amorphous TiO2, reaction Ti-O + H2S → Ti-SH + H-O of one molecule with one Ti-O bond, at one 2.17 Å bond picked as typical, with the attacked Ti bonded to 6 O, and the leaving O to 3 Ti at angles of 102° and 112° to the bond | PBE0-D3(BJ) on r2SCAN+rVV10 geometries (remark: a learned potential made the glass; the attacked bond doesn't fully break) | calculated E_LUMO − E_HOMO at Γ for the TS cell: 4.20 eV | calculated HOMO–LUMO gap of the product cell at Γ: 4.00 eV
La2O3 in non-crystalline form, reaction La-O + H2 → La-H + H-O of one molecule with one La-O bond, at one 2.86 Å bond picked as typical, with the attacked La bonded to 8 O, and the leaving O to 4 La at angles of 92°, 93° and 159° to the bond | PBE0-D3(BJ) on r2SCAN+rVV10 geometries (remark: a learned potential made the glass) | calculated E_LUMO − E_HOMO at Γ for the starting cell without the molecule: 5.41 eV
amorphous LaAlO3, reaction Al-O + H2S → Al-SH + H-O of one molecule with one Al-O bond, at one 1.73 Å bond picked for a low transition state, with the attacked Al bonded to 4 O, and the leaving O to 2 Al and 1 La at angles of 114° and 138° to the bond | PBE0-D3(BJ) on r2SCAN+rVV10 geometries (remark: a learned potential made the glass; the attacked bond doesn't fully break) | calculated E_LUMO − E_HOMO at Γ for the TS cell: 6.05 eV | calculated HOMO–LUMO gap of the product cell at Γ: 5.71 eV
amorphous MgSiO3, reaction Si-O + HCl → Si-Cl + H-O of one molecule with one Si-O bond, at one 1.55 Å bond picked for a low transition state, with the attacked Si bonded to 4 O, and the leaving O to 1 Si and 1 Mg at an angle of 151° to the bond | PBE0-D3(BJ) on r2SCAN+rVV10 geometries (remark: a learned potential made the glass; the molecule falls apart with no barrier; the attacked bond doesn't fully break) | calculated HOMO–LUMO gap of the product cell at Γ: 6.11 eV